We ran PBEsol on the band of the bend of OH bonded to Si (mixed with the Si-O stretch of OH bonded to Si; the higher in wavenumber of 2 such; one mode per cell) at the reacting site after the step O-H* + HfCl4 → O-HfCl3* + HCl on α-quartz SiO2(10-10) with a vicinal OH density of 7.6 per nm² (1.3 nm² cell) (remark: not checked against measurements; the product may have lower forms) and found that its IR intensity per cell with the field normal to the surface is 0.1 km/mol.